Calculated properties

Task: estimate the r2SCAN+D4 result for BaIn2O4 (space group Fd-3m) (remark: doubtful: it includes the strain energy of another functional's geometry).
Answer: E_f -2.18 eV atom⁻¹

Task: estimate the PET-OMAD-S (machine-learned potential) result for Sc2In4Te3S5 (space group Pm) (remark: doubtful: it includes the strain energy of another functional's geometry).
Answer: E_f -0.81 eV atom⁻¹

Task: estimate the PBEsol result for Sc₃RuCoAlGa₃ (space group P6̄).
Answer: E_f -0.58 eV atom⁻¹

Task: estimate the PET-OMat-S (machine-learned potential) result for Sc₄ZrAg (space group P4/mmm).
Answer: E_f -0.06 eV atom⁻¹

Task: estimate the rMS-RPBEl result for CrSeBr (space group P3m1) (remark: doubtful: it includes the strain energy of another functional's geometry).
Answer: E_f -0.70 eV atom⁻¹

Task: estimate the HSE06 result for Ir₃Zn (space group I4/mmm) (remark: doubtful: it includes the strain energy of another functional's geometry).
Answer: E_f -0.10 eV atom⁻¹

Q: What does WC give for Ge₅Si (space group P2₁/m) (remark: doubtful: it includes the strain energy of another functional's geometry)?
A: The E_f is 0.01 eV atom⁻¹.

Task: estimate the OFR2 result for BeZnHg₃Te₅ (space group P1) (remark: doubtful: it includes the strain energy of another functional's geometry).
Answer: E_f -0.27 eV atom⁻¹

Task: estimate the r2SCAN result for ScPd₄Au₃ (space group I4/mmm).
Answer: E_f -0.52 eV atom⁻¹

Task: estimate the LDA result for Sc₂CuGa₂ (space group P4/mbm) (remark: doubtful: it includes the strain energy of another functional's geometry).
Answer: E_f -0.53 eV atom⁻¹

Q: What does r2SCAN+rVV10 give for SnGe₃ (space group R3̄) (remark: doubtful: it includes the strain energy of another functional's geometry)?
A: The E_f is 0.14 eV atom⁻¹.

Task: estimate the rev-vdW-DF2 result for La5IrGa2 (space group Pbam) (remark: doubtful: it includes the strain energy of another functional's geometry).
Answer: E_f -0.51 eV atom⁻¹

Task: estimate the r2SCAN+SOC result for NbRuRhAl (space group P4mm) (remark: doubtful: it includes the strain energy of another functional's geometry).
Answer: E_f -0.68 eV atom⁻¹

Task: estimate the PET-MAD-S 1.6 (machine-learned potential) result for Ti3Ta2NbGeSi2 (space group Amm2).
Answer: E_f -0.65 eV atom⁻¹

Q: What does RPA@r2SCAN give for Sb₂ScAlO₆ (space group R3m)?
A: The E_f is -2.43 eV atom⁻¹.

Task: estimate the r2SCAN+D3(BJ)-ATM result for Cu₇In₆ (space group R3̄m).
Answer: E_f 0.04 eV atom⁻¹

Q: What does LDA give for MgBiO₃ (space group R3̄) (remark: doubtful: it includes the strain energy of another functional's geometry)?
A: The E_f is -1.98 eV atom⁻¹.

Task: estimate the r2SCAN+SOC result for NbTi₅C₆ (space group C2/m) (remark: doubtful: it includes the strain energy of another functional's geometry).
Answer: E_f -1.01 eV atom⁻¹

Task: estimate the r2SCAN result for ZrNb2Pt (space group Ama2).
Answer: E_f -0.53 eV atom⁻¹

Q: What does HSE06 give for Mg₃Sc₄Cu (space group P4/mmm) (remark: doubtful: it includes the strain energy of another functional's geometry)?
A: The E_f is -0.10 eV atom⁻¹.

Q: What does MS-B86bl give for Pd₅PtB₄ (space group C2)?
A: The E_f is -0.20 eV atom⁻¹.

Task: estimate the HSE06 result for Sr₂SnO₄ (space group P4₂/ncm) (remark: doubtful: it includes the strain energy of another functional's geometry).
Answer: E_f -2.44 eV atom⁻¹

Task: estimate the r2SCAN result for K2Li4LuScSb4 (space group C2/m) (remark: doubtful: it includes the strain energy of another functional's geometry).
Answer: E_f -0.85 eV atom⁻¹

Q: What does TM give for TiNi3 (space group I4/mmm) (remark: doubtful: it includes the strain energy of another functional's geometry)?
A: The E_f is -0.41 eV atom⁻¹.
When TiNi3 (P63/mmc) is measured, the formation enthalpy is -140.16 kJ/mol (298 K).

Task: estimate the HSE06 result for Ba₂Au₃ (space group R3̄m) (remark: doubtful: it includes the strain energy of another functional's geometry).
Answer: E_f -0.69 eV atom⁻¹

Task: estimate the MACE-MPA-0 (machine-learned potential) result for MgCu₄P₂ (space group P4₂/mnm).
Answer: E_f -0.21 eV atom⁻¹

Task: estimate the vdW-DF2 result for TaNbW₆ (space group Imm2) (remark: doubtful: it includes the strain energy of another functional's geometry).
Answer: E_f -0.01 eV atom⁻¹

Task: estimate the optB88-vdW result for Rb₅CuSb₂ (space group R3̄m).
Answer: E_f -0.48 eV atom⁻¹

Q: What does r2SCAN give for Pt₃AgCu₄ (space group Pmm2)?
A: The E_f is -0.08 eV atom⁻¹.

Task: estimate the HSE06 result for La₂PdCuGe₂ (space group P6̄m2) (remark: doubtful: it includes the strain energy of another functional's geometry).
Answer: E_f -0.92 eV atom⁻¹

Q: What does r2SCAN give for In₂AsSb (space group C2/m)?
A: The E_f is -0.09 eV atom⁻¹.

Task: estimate the r2SCAN+D3(BJ) result for Hf₃S₅Te (space group P31m).
Answer: E_f -1.73 eV atom⁻¹